r²SCAN run on C41 Si39 (I-4, No. 82) finished: elastic shear modulus = 205 GPa, Young's modulus of elasticity = 474 GPa
r²SCAN run on Ba1 Cl2 Ga2 Ge2 Mg3 O10 (P-1, No. 2) finished: elastic shear modulus = 33 GPa, Young's modulus of elasticity = 87 GPa
r²SCAN run on CsNbO3 (Pbcm) finished: elastic shear modulus = 9 GPa, Young's modulus of elasticity = 23 GPa
r²SCAN run on VCoPo (F-43m) finished: elastic shear modulus = 37 GPa, Young's modulus of elasticity = 95 GPa
r2SCAN+rVV10 run on Cu1 H1 Te1 (P213, No. 198) finished: elastic shear modulus = 13 GPa, Young's modulus of elasticity = 36 GPa
r²SCAN run on Sm3Au3Sb4 (I-43d) finished: elastic shear modulus = 43 GPa, Young's modulus of elasticity = 111 GPa
r2SCAN+rVV10 run on CaY14HfON15 (P4/mmm) finished: elastic shear modulus = 129 GPa, Young's modulus of elasticity = 310 GPa
r²SCAN run on Al1 Ba3 Li1 Sb2 Se2 (P2/m, No. 10) finished: elastic shear modulus = 24 GPa, Young's modulus of elasticity = 59 GPa
r²SCAN run on Au2 Ba1 S4 Sn1 (I222, No. 23) finished: elastic shear modulus = 10 GPa, Young's modulus of elasticity = 28 GPa
r²SCAN run on C8 N4 Re3 Ta4 W5 (Imm2, No. 44) finished: elastic shear modulus = 279 GPa, Young's modulus of elasticity = 678 GPa
r²SCAN run on Ca1 Hf2 N3 O1 Sc1 (P4/nmm, No. 129) finished: elastic shear modulus = 150 GPa, Young's modulus of elasticity = 360 GPa
r²SCAN run on D019 Fe3Ge (P63/mmc, No. 194) finished: elastic shear modulus = 57 GPa, Young's modulus of elasticity = 151 GPa
r2SCAN+rVV10 run on Rb1 Sc1 Te2 (P63/mmc, No. 194) finished: elastic shear modulus = 20 GPa, Young's modulus of elasticity = 51 GPa
r2SCAN+rVV10 run on Pb1 Se3 Sr3 Te1 (Pm-3m, No. 221) finished: elastic shear modulus = 27 GPa, Young's modulus of elasticity = 67 GPa
r2SCAN+rVV10 run on Al1 Ga1 Mo1 (P3212, No. 153) finished: elastic shear modulus = 40 GPa, Young's modulus of elasticity = 110 GPa
r2SCAN+rVV10 run on Ac1 B3 O6 (R-3c, No. 167) finished: elastic shear modulus = 11.1 GPa, Young's modulus of elasticity = 31.8 GPa